Q: What does PW6B95-D3(BJ)//ωB97X-D3(BJ) give for gaseous Pt(NH2)2F4 (remark: spin-contaminated; a species has a lower, rearranged form)?
A: The spin-state energy of the triplet with respect to the singlet is 7.0 kJ mol⁻¹.

Q: What does ωB97M-V//ωB97X-D3(BJ) give for gaseous CoHBr(CO)2(NO) (remark: spin-contaminated)?
A: The spin-state energy of the triplet with respect to the singlet is 30.3 kJ mol⁻¹.